Crystal  Case  Method  Remark  e33 [C m⁻²]  e31 [C m⁻²]  e32 [C m⁻²]  e15 [C m⁻²]  e24 [C m⁻²]
polar orthorhombic (Pca21) HfO2 with Al on 6.25% of the cation sites and Nb on 6.25% of the cation sites  (001) film at 0% biaxial strain, one quasi-random Hf28Al2Nb2O64 cell, single domain, axis 1 the long one and 3 along the polarization as counted from fluorite  DFT (LDA)  not checked against measurements  -1.53  -1.79  -1.54  -0.29  0.73